Calculated properties

r2SCAN meta-GGA gives polar orthorhombic (Pca21) ZrO2 with Al on 6.25% of the cation sites and compensating vacancies on 1.56% of the O sites ((001) film at -1% biaxial strain, one quasi-random Zr30Al2O63 cell, lowest unconstrained path found for polarization reversal in 32 formula units) (remark: not checked against measurements) a polarization reversal barrier of 41.9 meV per formula unit. r2SCAN meta-GGA gives a Ga atom occupying a Si lattice site neighboring the H interstitial in low quartz (silicon(IV) oxide) (charge 0, C1 symmetry, local vibrational mode: the only one, mainly a stretch of O-H) a Δω_harm (H→D at the defect) of -958.0 cm^-1, a harmonic isotopic frequency ratio ω_H/ωD (D substituted for the H atom of the defect) of 1.373 and a Δω_harm (¹⁶O → ¹⁸O at an O site 0.98 Å from the defect H) of -11.5 cm^-1. LAK on r2SCAN geometries gives a Ga atom (bonded to 5 O at 1.89 to 2.01 Å) in amorphous InGaZnO4 of low density (5.53 g/cm³) (defect-free, quenched sample 6) (remark: such values missed their lab check; a learned potential made the glass) a C_Q (e²qQ/h) of ⁷¹Ga of -7.9 MHz. r2SCAN+rVV10//rev-vdW-DF2 gives the SiOC(CH3)(CHC(CH3)(O)) surface species on Co(0001) (remark: the same calculation in rev-vdW-DF2 missed its lab check; some starts fell apart, so it may be short-lived) a formation energy with CH4(g), H2O(g), SiH4(g) and H2(g) as reference species of 4.13 eV.